First-principles data

crystal	symmetry	case	functional	formation energy [eV per atom]	observed
Re2Al	I4/mmm	-	PBE	-0.2	-
bismuth selenochloride	Pnma	-	PBE	-0.7	-
PaUTiO6	P-1	-	r2SCAN	-3.6	-
calcium bromide iodide	P3m1	-	PBE	-1.9	-
SbAsTe3	R3c	-	r2SCAN+rVV10	0.0	-
Cs3TaS4	Cmc21	-	r2SCAN+rVV10	-1.5	-
PbFCl-type strontium fluoroiodide	-	-	HSE06	-3.0	-
BaU2Au6	P6/mmm	-	PBE	-0.4	-
ScCrS3	Pnma	-	r2SCAN	-1.6	-
TlIF6	P1	-	r2SCAN	-1.7	-
scheelite cerium(IV) germanate	-	-	r2SCAN+U	-2.8	-
NaCaScF6	P-6	-	r2SCAN	-4.0	-
AgMnO2	C2/m	-	PBE	-1.1	-
Na2ZrSe3	C2/m	-	PBE	-1.3	-
NaFe(CN)3	R-3m	-	PBE	0.0	-
scandium borate	R32	-	r2SCAN	-3.2	-
tetragonal yttrium niobate	-	-	r2SCAN	-3.5	-
CaLuAlO4	C2	-	r2SCAN	-3.5	-
YIr3Si2	P6/mmm	-	r2SCAN	-1.0	-
Be2SiON2	Cmc21	-	r2SCAN	-1.9	-
KAgH2	I-42d	-	HSE06	-0.1	-
Os2SbAsTe2	P21	-	r2SCAN	-0.1	-
Mn3Co5Al2	I4/m	-	r2SCAN	-0.3	-
CsNpO4	P4/mmm	-	r2SCAN	-2.6	-
Au2As2O7	Imm2	-	r2SCAN	-0.7	-
Fe3TaO6	P1	-	r2SCAN+U	-2.1	-
vanadium	P6/mmm	without spin polarization	PBE	0.1	-
NdRu3Si2	P6/mmm	without spin polarization	PBE	-0.6	-
BaSrMn3As4	Amm2	-	r2SCAN	-1.0	-
scheelite-type sodium perrhenate	-	-	r2SCAN+rVV10	-2.0	formation enthalpy = -1042 kJ/mol (298.15 K)
Y2MgSe4 spinel	-	-	PBE	-1.7	-
K2RuOsO6	Fm-3m	-	r2SCAN	-1.4	-